With r2SCAN, we obtain for a sulfur substitutional on oxygen (SO) in monoclinic HfO₂ (O site with 3 Hf ligands, mean bond length 2.08 Å, net spin moment 0 μB when the charge is +8 and 1 μB when it is +7) (remark: it has rearranged away from the named sites; the same atoms are lower as another defect; one charge is never the lowest (negative U); an unsure charge correction; the carrier changes its orbital on the way; one vibration describes it poorly; the host also self-traps holes; such barriers missed their lab check, and real ones can be far lower) a classical hole capture barrier at charge +7 from the configuration coordinate diagram of 0.86 eV.